## trigonal ordered CuCl0.75Br0.25 (P3m1), under uniaxial strain of +2.4% in the [1-100] direction
DFT (PBEsol) results
remark: doubtful
uniaxial stress (tension positive): 0.762 GPa

## rhombohedral Co3NiCu (R3m), under uniaxial strain of -0.8% in the [0001] direction
DFT (PBEsol) results
remark: doubtful
uniaxial stress (tension positive): -2.899 GPa